Calculations on CaO (space group P63/mmc, No. 194) (biaxially strained by +0.75% in the (0001) plane) with r2SCAN yield an a of 3.332 angstrom, a lattice parameter c of 5.795 angstrom, a mass per unit volume of 3.342 g/cc, an average nearest-neighbor distance of 2.408 angstrom, a min. Ca–1NN distance of 2.408 angstrom and a first-shell Ca bond distance (max.) of 2.408 angstrom. When unstrained CaO (lime, cubic, Fm-3m) is measured, the density is 3.3 g/cm³.